Within DFT (r2SCAN), the recoil ejection of CuN from the surface of initially clean Cu(111) surface with N at a coverage of 4.6 × 10¹⁴ cm⁻² (CuN incl. shared ligands, outward surface-normal kick, 8 Cu-Cu, 1 Cu-N, 3 N-Cu surface bonds, Cu 0.27 Å below the top atom, 0.66 nm² cell, 0 K) is found to have a pre-recoil average Bader net charge of the copper atoms bonded to it of 0.19 e and a pre-recoil average Bader net charge of the nitrogen atoms bonded to it of -1.05 e.